First-principles data

r2SCAN+U run on GdMoO6Sr2 (space group P2_1/c, #14) finished: average partial charge on strontium by Bader partitioning = 1.62 e, average partial charge on gadolinium by Bader partitioning = 2.11 e, average partial charge on molybdenum by Bader partitioning = 2.67 e, average partial charge on oxygen by Bader partitioning = -1.33 e
DFT-r2SCAN run on P2RhRuY (space group I-4m2, #119) finished: R(450 nm) = 44 %, R(550 nm) = 47 %, R(633 nm) = 52 %, R(650 nm) = 52 %
DFT-r2SCAN run on MgTiMoO6 (space group P42nm) finished: atomic volume = 10.7 Å³ per atom
r2SCAN+rVV10 run on I4SnYb (space group P2/m, #10) finished: electron effective mass parallel to the layers = 0.41 m_e, n-type DOS effective mass = 1.3 m_e, effective density of states in the conduction band at 300 K = 3.9e+19 cm⁻³, spacing of the two lowest CBs = 0.35 eV, hole effective mass parallel to the layers = 36 m_e, mh* (DOS) = 35 m_e